DFT results

HgZn7S8 in Pm was studied in DFT-PBE, where its lattice constant a equals 6.749 Å, its lattice constant b equals 3.885 Å, its lattice constant c equals 12.79 Å, its density equals 4.527 g/cm³, its mean distance to the nearest neighbour equals 2.369 Å and its β of the conventional cell equals 90.04 °.

A neutral Si antisite on the Ge site (site 2 of 2) in Ge3SiO8 in #12 (relative to the pure elements, supercell of 36 atoms) was studied in DFT (r2SCAN) (remark: doubtful), where its defect formation energy equals -3.0 eV.

Within PET-OMAD-S (machine-learned potential), a Nb3Te4(0001) slab in #176 (film 7.3 angstroms in thickness) is found to have a surface energy of 0.9 J/m2.

A Sb substitutional on S (site 1 of 4) in Zn2CdS2Te in #156 (site fraction 1/12) was studied in PBE+D4 (remark: doubtful: it includes the strain energy of another functional's geometry), where its substitution energy equals 2.3 eV.